Computed values

## scandium aluminate (C2/m)
r2SCAN results
D_calc: 3.55 g/cc
signed distance to the hull of all other phases (positive above): 30 meV atom⁻¹
E_coh per atom: 6.78 eV per atom
lab value: ScAlO3 (perovskite, Pnma): density = 4.28 g/cm³

## (201̄) Zn₃TeO₄F₄ surface (P2/m)
r2SCAN+rVV10 results
ionization potential (semilocal DFT): 8.37 eV
electron affinity χ from a semilocal functional: 6.46 eV

## ZnPt₅IrMg₅ (Imm2)
r2SCAN results
bulk modulus B0: 148 GPa

## In3SbSe3 (Pnma)
HSE06 results
computed direct band gap: 1.58 eV
computed band-gap energy (incl. SOC): 1.03 eV

## (001) chromium tantalate surface (Pbcn)
r2SCAN results
non-dissociative CH₄ adsorption energy with the r2SCAN functional: -0.18 eV

## Zn5S3F4 (P21212)
HSE06 results
computed direct band gap: 2.85 eV

## Ti9N7 (P-1), (21-1) surface
r2SCAN results
surface energy: 1.70 J m-2

## Ni₃GeV₄O₁₆ (P2/m)
r2SCAN+U results
bulk modulus B0: 101 GPa

## Zr₇LaNaO₁₆ (R3), He interstitial defect
r2SCAN results
change in total magnetization of the cell upon insertion of one He atom: 0.00 μB

## ZnCa₄Si₃ (Imm2)
r2SCAN results
D_calc: 2.63 g/cc
signed distance to the hull of all other phases (positive above): 31 meV atom⁻¹
E_coh per atom: 3.50 eV per atom
electronic density of states at the Fermi level N(EF): 0.38 per eV per atom

## In₂SiO₅ (C2/c)
r2SCAN results
elastic shear modulus: 63 GPa
Young's modulus E: 166 GPa

## NaSi₁₉C₁₈H₁₅ (P1)
r2SCAN results
ΔHf: -0.21 eV per atom